Calculated properties

Fe₃In₂ (R3̄m, rhombohedral) by PBEsol -> net magnetization 1.17 μB/atom
PtMn (P4/mmm, tetragonal), +1.5% shear strain between [100] and [001] by LDA -> net magnetization 0.00 μB/atom
VNbO4 (Cmmm) by LDA -> net magnetization 0.30 μB/atom
CuCr4FeS8 (F-43m) by revPBE -> net magnetization 0.51 μB/atom; vs expt.: Fe0.5Cu0.5Cr2S4 (alloy, cation-ordered spinel, F-43m): saturation moment per atom = 0.247 μB (298 K, room temperature, not low-temperature saturation, vibrating sample magnetometer)
VPtSe4 (C2/m) by PBE+D3(BJ) -> net magnetization 0.20 μB/atom
MnCoB (Fmmm) by LDA -> net magnetization 0.66 μB/atom
vanadium diselenide (VSe₂), isolated sheet, +1% biaxial strain in its plane by PBE (remark: not the ground state; doubtful) -> net magnetization 0.24 μB/atom
Li3SbNi2O6 (C2/m), C2/m order with 67% unlike pairs by PBEsol -> net magnetization 0.33 μB/atom
Pd₂Co₃ (I4/mmm, tetragonal) by PBE -> net magnetization 1.19 μB/atom
Co₇Cu (C2/m, monoclinic), +1% uniaxial strain along [001], other dimensions held by vdW-DF-C09 -> net magnetization 1.40 μB/atom
Mn2Fe4HgGe (R-3m) by r2SCAN (remark: not the ground state) -> net magnetization 1.98 μB/atom
Sr₃Ru₂SnO₉ (P4/mmm, tetragonal), +2% biaxial strain in the (110) plane by PBE -> net magnetization 0.28 μB/atom
Tl₂NiSnTe₄ (I4̄2m, tetragonal) by PBEsol -> net magnetization 0.07 μB/atom
Sr₃GdRhO₆ (R3̄c, rhombohedral) by PBE+U -> net magnetization 0.64 μB/atom
MnVO₄ (P2₁/c, monoclinic), +1.6% biaxial strain in the (010) plane by WC -> net magnetization 0.67 μB/atom
Ni₂HfMnO₆ (R3, rhombohedral), on the lattice of Ni2HfTiO6 by PBE -> net magnetization 0.00 μB/atom